Calculated properties

S substituting for Si at the coincidence interface of Si-terminated NiSi2(111) with N-terminated TiN(111) (one solute atom per 0.88 nm², matched at 7:12 surface cells, rotated by 10.9°, TiN strained by -2.8% and -2.8%) was studied in DFT-r2SCAN (remark: not checked against measurements; an idealized interface, with no sites tried inside the TiN), where its solute binding energy at the most stable site relative to a substitutional site in bulk NiSi2, negative if bound equals -1.29 eV. the Co_Si substitutional defect at the Σ11 (113) symmetric [1-10]-tilt grain boundary in fluorite NiSi2 (one segregated atom for every 0.72 nm² of boundary) was studied in DFT-r2SCAN (remark: not checked against measurements), where its solute binding energy at the most stable site relative to a substitutional site in bulk NiSi2, negative if bound equals -0.36 eV.